Simulation summary

1. Sr₂PdAs₂ (100) (space group Immm, #71): DFT-r2SCAN WF 2.01 eV
2. Si: the Si(001) surface with 1 Cl and 2 F added, and 1 Si removed, structure 7a7225: our DFT code (PBEsol) relative energy (starting structure = 0) 0.39 eV
3. MoNi2P3 (space group P-6m2): DFT-r2SCAN energy relative to the most stable decomposition products 34 meV/atom, N(EF) 0.35 per eV per atom
4. InSe:Cd (N_Cd = 10^17.45 cm⁻³, T_growth = 650 °C, anion share = 0.8): our DFT code (r²SCAN) (remark: in holes, at the solubility limit) log10 of the doping limit in cm⁻³ 17.85
5. PbYF₇ (space group P2₁, #4): DFT-HSE06 calculated energy band gap 5.16 eV
6. ZnO grown in a hydrogen ambient (10^−2 bar, 725 °C, anion share 1) with Li at a doping level of 10^15 cm⁻³: our DFT code (r²SCAN) (remark: hydrogen from H2 or its compound with the anion, whichever gives it the lower chemical potential) Fermi level at room temperature 0.295 eV, acceptor ionization energy EA 0.234 eV, base-10 logarithm of the equilibrium solubility in cm⁻³ 20.55, supersaturation of the dopant -1.64 eV
7. Ba₃Dy₂O₅Cl₂ (space group I4/mmm, #139): DFT-r2SCAN (remark: 4f moments left out) magnetization M 0.00 μB/atom
8. TaPtSi (space group Pnma, #62): DFT-r2SCAN D_calc 14.84 g cm⁻³, energy relative to the most stable decomposition products -34 meV/atom, cohesion energy 6.86 eV per atom, N(EF) 0.48 per eV per atom
9. Lu₂PoO₂ (space group I4/mmm, #139): r²SCAN+rVV10 cell volume per atom 18.4 Å³ per atom
10. Li₂PbCl₆ (space group C2, #5): r²SCAN+rVV10 magnetization M 0.00 μB/atom
11. YPdH (space group Cmcm, #63), non-spin-polarized: DFT-r2SCAN D_calc 7.11 g cm⁻³, cohesion energy 4.28 eV per atom, N(EF) 0.30 per eV per atom
12. Ge: germanium with 1 B, 1 Sn and 2 H added, and 3 Ge removed, in charge state −1, structure 3018ac: our DFT code (PBEsol) relative energy (starting structure = 0) 0.73 eV
13. scheelite-type SmVO₄ (001): DFT-r2SCAN (remark: 4f levels left out) valence band maximum below the vacuum level 7.35 eV
14. SiO2: α-quartz with 2 H added, structure 149729: our DFT code (PBEsol) relative energy (starting structure = 0) -2.62 eV
15. Pt₂PdSi (211) (space group I4/mcm, #140): DFT-r2SCAN WF 5.17 eV
16. TiCuAl₃ (space group P4/mmm, #123): DFT-r2SCAN cell volume per atom 14.9 Å³ per atom
17. ReOsSi₃ (102) (space group P-4c2, #116): DFT-r2SCAN surface energy per unit area 1.56 J m-2
18. 4H-SiC crystal grown at 1600 °C (anion share 0.7) with Al incorporated at 10^20.05 cm⁻³: VASP (PBEsol) common logarithm of the number of holes per cubic centimeter 19.48, acceptor ionization energy EA 0.160 eV, supersaturation of the dopant -0.0297 eV
19. Sc₃AlO₆ (space group R-3, #148): PBE0 E_f -3.61 eV per atom
20. LiBa₂Si₃ (space group P6/mmm, #191): DFT-PBE magnetization M 0.00 μB/atom
21. 20 µm of 2H-AlN, doped to 2e15 cm⁻³: DFT-PBEsol energy of formation from the binary constituents 0.0 meV/atom
22. HF/TFA (120 °C, 1000 Pa): B3LYP-D3(BJ) saddle energies with OrbMol vibrations in Eyring rates (remark: the pressure is the additive's, beside 1,000 Pa of HF) helper-mediated fraction of the overall rate on nitride 0.99, log10 of the selectivity ratio in favor of nitride 8.31
23. MgGaAlO₄ (space group P4₁22, #91): DFT-r2SCAN E_f -2.84 eV per atom
24. Zn₄Te₃Se (110) (space group P-43m, #215): HSE06, with the vacuum from r²SCAN+rVV10 HSE06 depth of the valence band maximum below the vacuum level 5.74 eV, E_vac − EC (HSE06) 3.66 eV